{"compound": "Ge2TeS2", "space_group": "Cc", "system": "Sn_Ge (4-fold site), substituted fraction x = 1/12", "method": "r2SCAN meta-GGA", "theoretical max. energy gap near EF [eV]": 1.614, "theoretical ε(lowest unoccupied) − ε(highest occupied) [eV]": 1.614}
{"compound": "NiS2", "system": "Ir substituting for Ni in a sheet, 1 in 8", "method": "DFT (PBEsol)", "theoretical max. energy gap near EF [eV]": 0.657, "theoretical ε(lowest unoccupied) − ε(highest occupied) [eV]": 0.000}
{"compound": "Mg3N2 (magnesium nitride)", "space_group": "P63/mmc", "system": "P_N (6-fold site), substituted fraction x = 1/28", "method": "M11", "theoretical max. energy gap near EF [eV]": 7.846, "theoretical ε(lowest unoccupied) − ε(highest occupied) [eV]": 7.846, "experiment": "undoped Mg3N2 (anti-bixbyite, Ia-3): band gap = 2.8 eV"}
{"compound": "NiHgF6 (nickel mercury fluoride)", "space_group": "R-3", "system": "Vac_Ni^{×}, 32-atom simulation cell", "method": "HSE06 hybrid DFT", "remark": "doubtful", "theoretical max. energy gap near EF [eV]": 0.747}
{"compound": "HfSiC2", "space_group": "P-4m2", "system": "B substituting for C, 1 in 16", "method": "HSE06 hybrid DFT", "theoretical max. energy gap near EF [eV]": 0.442, "theoretical ε(lowest unoccupied) − ε(highest occupied) [eV]": 0.442, "net spin magnetic moment per cell [Bohr magnetons]": 1, "largest single-site spin moment (m_max) [Bohr magnetons]": 0.310}
{"compound": "Al6C3N2", "space_group": "R-3m", "method": "CAM-B3LYP", "theoretical max. energy gap near EF [eV]": 3.519, "theoretical ε(lowest unoccupied) − ε(highest occupied) [eV]": 3.519}
{"compound": "Zn2Cd2Se3Te", "space_group": "C2", "system": "Ga_Zn, with 12.5% gallium", "method": "r2SCAN meta-GGA", "theoretical max. energy gap near EF [eV]": 1.065, "theoretical ε(lowest unoccupied) − ε(highest occupied) [eV]": 0.000}
{"compound": "Ba2TiSe4 (barium titanium selenide)", "space_group": "P21/m", "system": "Vac_Ba^{×} (11-fold site), 28-atom simulation cell", "method": "r2SCAN+D3(BJ)-ATM", "theoretical max. energy gap near EF [eV]": 1.950, "theoretical ε(lowest unoccupied) − ε(highest occupied) [eV]": 0.000}
{"compound": "MgHgZnTe3 (magnesium mercury zinc telluride)", "space_group": "Cm", "system": "Cd_Hg, substituted fraction x = 1/6", "method": "vdW-DF2", "theoretical max. energy gap near EF [eV]": 0.697, "theoretical ε(lowest unoccupied) − ε(highest occupied) [eV]": 0.697}
{"compound": "WAlO4 (tungsten aluminum oxide)", "space_group": "C2/m", "system": "Se_O (site 3 of 3), substituted fraction x = 1/24", "method": "PBE0", "theoretical max. energy gap near EF [eV]": 2.763, "theoretical ε(lowest unoccupied) − ε(highest occupied) [eV]": 2.763}
{"compound": "CaMgF4 (calcium magnesium fluoride)", "space_group": "C2/c", "system": "Vac_Ca^{×}, 24-atom simulation cell", "method": "HSE12s", "theoretical max. energy gap near EF [eV]": 5.983, "theoretical ε(lowest unoccupied) − ε(highest occupied) [eV]": 0.051, "net spin magnetic moment per cell [Bohr magnetons]": 2, "largest single-site spin moment (m_max) [Bohr magnetons]": 0.503}
{"compound": "SrCa5S6", "space_group": "C2/m", "system": "P substituting for S (site 2 of 2), 1 in 24", "method": "DD-r2SCANH", "remark": "doubtful", "theoretical max. energy gap near EF [eV]": 2.137}
{"compound": "Al3InP2Sb2", "space_group": "R3m", "method": "AM05", "theoretical max. energy gap near EF [eV]": 0.456, "theoretical ε(lowest unoccupied) − ε(highest occupied) [eV]": 0.456}
{"compound": "SnHf2GeO8", "space_group": "Cmm2", "system": "Ti_Sn, substituted fraction x = 1/4", "method": "HSE06 hybrid DFT", "theoretical max. energy gap near EF [eV]": 4.143, "theoretical ε(lowest unoccupied) − ε(highest occupied) [eV]": 4.143}
{"compound": "ScYAs2O8", "space_group": "I-4m2", "method": "r2SCAN50", "theoretical max. energy gap near EF [eV]": 9.731, "theoretical ε(lowest unoccupied) − ε(highest occupied) [eV]": 9.731}
{"compound": "AlKSiO4", "space_group": "I-4", "system": "Ge_Al, substituted fraction x = 1/4", "method": "HSE06 hybrid DFT", "theoretical max. energy gap near EF [eV]": 4.017, "theoretical ε(lowest unoccupied) − ε(highest occupied) [eV]": 1.305, "net spin magnetic moment per cell [Bohr magnetons]": 1, "largest single-site spin moment (m_max) [Bohr magnetons]": 0.296}